Simulation summary

When MoO2Cl2 adsorbed on a full inhibitor layer of butanethiol (bound by BuSH → C4H9S* + ½ H2; 6.1 per nm²) on bare Co(0001) surface (1.47 nm² periodic slab model) is calculated with r²SCAN+rVV10 (remark: not checked against measurements), the molecular adsorption energy, E(surface + molecule) − E(surface) − E(molecule) is -0.54 eV. When dichlorobis(cyclopentadienyl)hafnium adsorbed on a full inhibitor layer of acetylacetone (enol) (bound by Hacac + OH* → C5H7O2* + H2O; 3.3 per nm²), less one molecule per cell, on a-HfO2 slab with 6.7 surface OH per nm² (1.19 nm² periodic slab model) is calculated with optB88-vdW//r²SCAN+rVV10 (remark: not checked against measurements; one patch of a glass that a learned potential made), the molecular adsorption energy, E(surface + molecule) − E(surface) − E(molecule) is -0.85 eV. We ran optB88-vdW//r²SCAN+rVV10 on bis(diethylamino)silane adsorbed on a full inhibitor layer of (dimethylamino)trimethylsilane (bound by SiMe3(NMe2) → SiC5H14N* + ½ H2; 2.0 per nm²), less one molecule per cell, on bare Mo(110) surface (1.54 nm² periodic slab model) (remark: not checked against measurements) and found that its molecular adsorption energy, E(surface + molecule) − E(surface) − E(molecule) is -3.12 eV. When benzoic acid adsorbed on a-SiO2 slab with 4.1 surface OH per nm² (1.45 nm² periodic slab model) is calculated with HSE06-D3(BJ)//r²SCAN+rVV10 (remark: not checked against measurements; one patch of a glass that a learned potential made; the slab has a lower form), the molecular adsorption energy, E(surface + molecule) − E(surface) − E(molecule) is -1.53 eV. When SiHCl3 adsorbed on buckled-dimer p(2×2) phase of the clean Si0.5Ge0.5 (100) face (1.22 nm² periodic slab model) is calculated with r²SCAN+rVV10 (remark: not checked against measurements; one random arrangement of the alloy), the molecular adsorption energy, E(surface + molecule) − E(surface) − E(molecule) is -0.45 eV. When TiCl4 adsorbed on a full inhibitor layer of acetic acid (bound by AcOH + OH* → C2H3O2* + H2O; 4.1 per nm²), less one molecule per cell, on a-TiO2 slab with 4.1 surface OH per nm² (1.46 nm² periodic slab model) is calculated with optB88-vdW//r²SCAN+rVV10 (remark: not checked against measurements; one patch of a glass that a learned potential made), the molecular adsorption energy, E(surface + molecule) − E(surface) − E(molecule) is -0.83 eV. We ran optB88-vdW//r²SCAN+rVV10 on methoxo(methyl)bis(methylcyclopentadienyl)hafnium adsorbed on a full inhibitor layer of acetylacetone (enol) (bound by Hacac + NH2* → C5H7O2* + NH3; 3.4 per nm²), less one molecule per cell, on amorphous Si3N4, surface groups: 4.3 NH2/nm² + 4.3 NH/nm² (1.16 nm² periodic slab model) (remark: not checked against measurements; one patch of a glass that a learned potential made; the slab has a lower form) and found that its molecular adsorption energy, E(surface + molecule) − E(surface) − E(molecule) is -1.20 eV. We ran rev-vdW-DF2//r²SCAN+rVV10 on tetrakis(dimethylamido)hafnium adsorbed on a full inhibitor layer of butanoic acid (bound by nPrCOOH → C4H7O* + O* + ½ H2; 4.0 per nm²), less one molecule per cell, on bare W(110) surface (1.48 nm² periodic slab model) (remark: not checked against measurements) and found that its molecular adsorption energy, E(surface + molecule) − E(surface) − E(molecule) is -1.09 eV. When WCl5 adsorbed on a full inhibitor layer of bis(dimethylamino)dimethylsilane (bound by SiMe2(NMe2)2 + H* → SiC4H12N* + C2H7N; 1.8 per nm²), less one molecule per cell, on a-Al2O3 slab with 7.2 surface OH per nm² (1.11 nm² periodic slab model) is calculated with rev-vdW-DF2//r²SCAN+rVV10 (remark: not checked against measurements; includes a rearrangement of the surface; one patch of a glass that a learned potential made; the slab has a lower form), the molecular adsorption energy, E(surface + molecule) − E(surface) − E(molecule) is -1.68 eV. We ran r²SCAN+rVV10 on AlCl3 adsorbed on bare Cu(111) surface (0.88 nm² periodic slab model) and found that its molecular adsorption energy, E(surface + molecule) − E(surface) − E(molecule) is -1.62 eV. When dichlorobis(cyclopentadienyl)hafnium adsorbed on TiN(111) ending in a complete oxygen layer at the would-be nitrogen sites, with every third O atom bonded to H (0.93 nm² periodic slab model) is calculated with RPBE//r²SCAN+rVV10 (remark: not checked against measurements), the molecular adsorption energy, E(surface + molecule) − E(surface) − E(molecule) is 0.13 eV. When (1,3-cyclohexadiene)(p-cymene)ruthenium adsorbed on clean C54-TiSi2(001) (1.57 nm² periodic slab model) is calculated with r²SCAN+rVV10 (remark: not checked against measurements; the adsorbed molecule has a nearly broken bond; the slab has a lower form), the molecular adsorption energy, E(surface + molecule) − E(surface) − E(molecule) is -3.04 eV. When MoCl5 adsorbed on a full inhibitor layer of aniline (bound by aniline + OH* → C6H6N* + H2O; 4.2 per nm²) on Cu2O(100) model of the Cu native oxide, with 5.6 bridging OH sites per nm² (1.43 nm² periodic slab model) is calculated with HSE06-D3(BJ)//r²SCAN+rVV10 (remark: not checked against measurements; its electronic state is in doubt; the adsorbed precursor is ionized, so this holds only at about one per cell), the molecular adsorption energy, E(surface + molecule) − E(surface) − E(molecule) is -0.80 eV. We ran rev-vdW-DF2//r²SCAN+rVV10 on bis(ethylcyclopentadienyl)ruthenium adsorbed on a full inhibitor layer of butanoic acid (bound by nPrCOOH → C4H7O2* + ½ H2; 6.3 per nm²) on bare Ru(0001) surface (1.57 nm² periodic slab model) (remark: not checked against measurements) and found that its molecular adsorption energy, E(surface + molecule) − E(surface) − E(molecule) is -0.50 eV. When tricarbonyl(2,3-dimethylbutadiene)ruthenium adsorbed on hydroxylated m-ZrO2(-111) with 4.5 bridging OH/nm² (1.33 nm² periodic slab model) is calculated with HSE06-D3(BJ)//r²SCAN+rVV10 (remark: not checked against measurements), the molecular adsorption energy, E(surface + molecule) − E(surface) − E(molecule) is -1.12 eV. When tetrakis(dimethylamido)hafnium adsorbed on a full inhibitor layer of bis(dimethylamino)dimethylsilane (bound by SiMe2(NMe2)2 + 2 H* → SiC4H13N* + C2H7N; 2.0 per nm²) on amorphous WO3 with 4.1 OH per nm² (a model of tungsten's native oxide) (1.46 nm² cell) is calculated with optB88-vdW//r²SCAN+rVV10 (remark: not checked against measurements; one patch of a glass that a learned potential made; other bonds change too), the molecular adsorption energy, E(surface + molecule) − E(surface) − E(molecule) is -1.00 eV. We ran ωB97M-V//r²SCAN+rVV10 on MoO2Cl2 adsorbed on a full inhibitor layer of butylphosphonic acid (bound by BuPO3H2 + OH* → PC4H10O3* + H2O; 3.4 per nm²) on amorphous MoO3 with 4.1 OH per nm² (a model of molybdenum's native oxide) (1.46 nm² cell) (remark: not checked against measurements; one patch of a glass that a learned potential made) and found that its molecular adsorption energy, E(surface + molecule) − E(surface) − E(molecule) is -0.73 eV. We ran r²SCAN+rVV10 on Si2H6 adsorbed on adsorbate-free Si(100) with p(2×2) dimer buckling (1.18 nm² periodic slab model) and found that its molecular adsorption energy, E(surface + molecule) − E(surface) − E(molecule) is -0.63 eV.